{"compound": "free pair of neutral strontium and cadmium atoms", "system": "lowest-energy spin-unrestricted solution found", "method": "scalar-relativistic CCSD(T)", "remark": "unlike r2SCAN's", "number of excess majority-spin electrons at a distance of 2.4 Å": 0.00, "number of excess majority-spin electrons at a distance of 2.6 Å": 0.00}
{"compound": "free pair of neutral vanadium and iodine atoms", "system": "lowest-energy spin-unrestricted solution found", "method": "scalar-relativistic r2SCAN", "remark": "spin-contaminated, so the true ground state's may differ", "number of excess majority-spin electrons at a distance of 0.3 Å": 0.00, "number of excess majority-spin electrons at a distance of 0.35 Å": 0.00}
{"compound": "free pair of neutral neon and technetium atoms", "system": "lowest-energy spin-unrestricted solution found", "method": "scalar-relativistic r2SCAN", "number of excess majority-spin electrons at a distance of 1.8 Å": 5, "number of excess majority-spin electrons at a distance of 2 Å": 5, "number of excess majority-spin electrons at a distance of 2.2 Å": 5, "number of excess majority-spin electrons at a distance of 2.4 Å": 5, "number of excess majority-spin electrons at a distance of 2.6 Å": 5, "number of excess majority-spin electrons at a distance of 2.8 Å": 5}
{"compound": "free pair of neutral bromine and yttrium atoms", "system": "lowest-energy spin-unrestricted solution found", "method": "scalar-relativistic ωB97M-V", "remark": "unlike r2SCAN's", "number of excess majority-spin electrons at a distance of 1 Å": 0.00, "number of excess majority-spin electrons at a distance of 1.2 Å": 2, "number of excess majority-spin electrons at a distance of 1.3 Å": 2, "number of excess majority-spin electrons at a distance of 1.4 Å": 0.00}
{"compound": "free pair of neutral sodium and vanadium atoms", "system": "lowest-energy spin-unrestricted solution found", "method": "scalar-relativistic ωB97M-V", "remark": "unlike r2SCAN's", "number of excess majority-spin electrons at a distance of 0.9 Å": 0.00}
{"compound": "free pair of neutral scandium and zinc atoms", "system": "lowest-energy spin-unrestricted solution found", "method": "scalar-relativistic PBE0", "remark": "unlike r2SCAN's", "number of excess majority-spin electrons at a distance of 0.45 Å": 1}
{"compound": "an isolated pair of neutral Ti and Sn atoms", "system": "lowest electronic state found, spin-unrestricted", "method": "scalar-relativistic ωB97M-V", "remark": "unlike r2SCAN's", "number of excess majority-spin electrons at a distance of 2 Å": 2}
{"compound": "free pair of neutral carbon and rubidium atoms", "system": "lowest-energy spin-unrestricted solution found", "method": "scalar-relativistic r2SCAN", "number of excess majority-spin electrons at a distance of 1.5 Å": 1, "number of excess majority-spin electrons at a distance of 1.6 Å": 1, "number of excess majority-spin electrons at a distance of 1.8 Å": 1, "number of excess majority-spin electrons at a distance of 2 Å": 3, "number of excess majority-spin electrons at a distance of 2.2 Å": 3}